DFT results

Task: estimate the r2SCAN+rVV10 result for Ge₄Sr₃Zn₄ [Immm].
Answer: bulk elastic modulus 60 GPa

Q: What does r2SCAN give for LaZn2 [Imma]?
A: The ρ_calc is 6.80 g/cm³, the signed distance to the hull of all other phases (positive above) is -48 meV atom⁻¹, the cohesive energy is 2.69 eV/atom and the total density of states (TDOS) at EF is 0.83 per eV per atom.